Simulation summary

[r2SCAN+rVV10] TiSi2C3 (#156), (11-20) surface, film thickness 4.7 Å: specific surface energy = 2.76 J/m²
[WC] Ba3CrN3 (#176), (0001) surface, film thickness 13.5 Å (remark: doubtful: it includes the strain energy of another functional's geometry): specific surface energy = 0.70 J/m²
[r2SCAN+rVV10] Sr4IrO6 (R-3c), V substituting for Ir, 1 in 4 (remark: doubtful: it includes the strain energy of another functional's geometry): ΔE_sub = -5.49 eV
[r²SCAN] Hf9Zr3N5F (#1), dopants far apart: average DOS within approximately ±0.4 eV of the Fermi level = 0.522 states/eV per atom
[MS-PBEl] HfNiP (#194), (11-20) surface, film thickness 3.7 Å: average DOS within approximately ±0.2 eV of the Fermi level = 0.759 states/eV per atom
[BEEF-vdW] V4ZnC2S (#187), neutral v(Zn) defect, cell size N_atoms = 32: average DOS within approximately ±0.4 eV of the Fermi level = 0.721 states/eV per atom
[HSE] ordered Ba0.75Ca0.25O (#221): ΔEf = -2.54 eV/atom
[LDA] IrAg2Zn8 (#71), (001) surface, film thickness 11.3 Å: calculated band-gap energy = 0.00 eV